{"formula": "Pd2S2Y7", "sg": "Imm2", "xc": "r2SCAN", "per-atom electron population of the occupied Y(4d) states": 2.0, "centre of gravity of the occupied Y 4d states with respect to the Fermi energy [eV]": -1.85, "per-atom electron population of the occupied Pd(4d) states": 9.2, "centre of gravity of the occupied Pd 4d states with respect to the Fermi energy [eV]": -3.65, "per-atom electron population of the occupied S(3p) states": 4.7, "centre of gravity of the occupied S 3p states with respect to the Fermi energy [eV]": -4.97}
{"formula": "Ni2Sc2Zn3", "sg": "C2/m", "xc": "r2SCAN", "per-atom electron population of the occupied Sc(3d) states": 2.1, "centre of gravity of the occupied Sc 3d states with respect to the Fermi energy [eV]": -1.91, "per-atom electron population of the occupied Ni(3d) states": 9.0, "centre of gravity of the occupied Ni 3d states with respect to the Fermi energy [eV]": -1.87, "per-atom electron population of the occupied Zn(3d) states": 9.9, "centre of gravity of the occupied Zn 3d states with respect to the Fermi energy [eV]": -7.48}
{"formula": "C3Ta2Ti4Zn3", "sg": "C2/c", "xc": "r2SCAN", "per-atom electron population of the occupied C(2p) states": 3.4, "centre of gravity of the occupied C 2p states with respect to the Fermi energy [eV]": -4.00}
{"formula": "AgAlMg4", "sg": "I422", "xc": "r2SCAN", "per-atom electron population of the occupied Ag(4d) states": 9.8, "centre of gravity of the occupied Ag 4d states with respect to the Fermi energy [eV]": -5.82, "per-atom electron population of the occupied Al(3p) states": 3.6, "centre of gravity of the occupied Al 3p states with respect to the Fermi energy [eV]": -2.82}